Sr₂CoMnO₆ (space group I4/mmm) by r2SCAN+U → DOS at E_F 0.47 per eV per atom
Rh5IrAl6 (space group Cmmm) by r2SCAN → DOS at E_F 0.27 per eV per atom
Ti₄CoGa₃ (space group Pmm2) by r2SCAN → DOS at E_F 0.67 per eV per atom
CaYCuZn (space group P4mm) by r2SCAN → DOS at E_F 0.58 per eV per atom
Co₂AlGe₂ (space group P3̄m1) by r2SCAN → DOS at E_F 0.34 per eV per atom
Mg₃In₃Sn (space group P6₃/m) by r2SCAN → DOS at E_F 0.45 per eV per atom
CaRhSn₅ (space group P4/mmm) by r2SCAN → DOS at E_F 0.31 per eV per atom
Na₁₁Li₅Ba₁₄N₆ (space group F4̄3m) by r2SCAN → DOS at E_F 0.46 per eV per atom